Computed values

DFT-r2SCAN gives monoclinic AgLi2S3SeTa in Cc (remark: doubtful: it includes the strain energy of another functional's geometry) a total energy with respect to the Cm configuration with 100% unlike-atom pairs of 166.2 meV atom⁻¹.
DFT-PBEsol gives monoclinic Ag2S3SnTeZn in Cm (Cm order with 67% unlike pairs) a total energy with respect to the Cm configuration with 100% unlike-atom pairs of 20.89 meV atom⁻¹.
DFT (LDA) gives monoclinic BrCsI in Cm (Cm order with 25% unlike pairs) (remark: doubtful: it includes the strain energy of another functional's geometry) a total energy with respect to the Cm configuration with 100% unlike-atom pairs of 1.417 meV atom⁻¹.
DFT-HSE06 gives Y2TiMoCSi2 in P1 (remark: doubtful: it includes the strain energy of another functional's geometry) a total energy with respect to the Cm configuration with 100% unlike-atom pairs of -6.503 meV atom⁻¹.